{"formula": "amorphous In-Ga-O with In:Ga = 2:1", "case": "O atom (bonded to 2 In and 1 Ga at 1.84 to 2.15 Å), pristine, quenched model 3", "xc": "r2SCAN with semicore states", "remark": "such values missed their lab check; a learned potential made the glass", "oxygen-17 quadrupolar coupling C_Q [MHz]": 3.77}
{"formula": "amorphous indium gallium zinc oxide with an atomic ratio of In:Ga:Zn = 4:1:1", "case": "O atom (bonded to 1 In, 1 Ga and 2 Zn; 3.09 Å from the defect) at an O vacancy (charge 0; the missing O was bonded to 2 In, 1 Ga and 1 Zn; nearest metals Zn at 1.7 Å, Ga at 1.7 Å, In at 2.4 Å, In at 2.4 Å and Ga at 3.3 Å)", "xc": "r2SCAN meta-GGA", "remark": "such values missed their lab check; a learned potential made the glass", "oxygen-17 quadrupolar coupling C_Q [MHz]": 2.93, "quadrupolar asymmetry": 0.72}
{"formula": "amorphous Ga-Zn oxide (Ga:Zn = 5:1)", "case": "O atom (bonded to 2 Ga and 1 Zn; 2.87 Å from the defect) at interstitial H (charge -1; as a hydroxyl; nearest metals Ga at 2.3 Å, Ga at 2.4 Å, Ga at 2.4 Å, Zn at 2.7 Å and Ga at 3.1 Å)", "xc": "LAK on r2SCAN geometries", "remark": "such values missed their lab check; a learned potential made the glass; metals trap two of the electrons; includes a lasting rearrangement of the glass", "oxygen-17 quadrupolar coupling C_Q [MHz]": 5.14}
{"formula": "amorphous indium gallium zinc oxide with an atomic ratio of In:Ga:Zn = 1:4:1", "case": "O atom (bonded to 1 In, 1 Ga and 1 Zn; 3.75 Å from the defect) at an O vacancy (charge 0; the missing O was bonded to 1 Ga and 2 Zn; nearest metals Zn at 1.5 Å, Ga at 1.7 Å, Zn at 1.9 Å, Ga at 3.2 Å and In at 3.6 Å)", "xc": "HSE06 on r2SCAN geometries", "remark": "such values missed their lab check; a learned potential made the glass; includes a lasting rearrangement of the glass", "oxygen-17 quadrupolar coupling C_Q [MHz]": 5.42}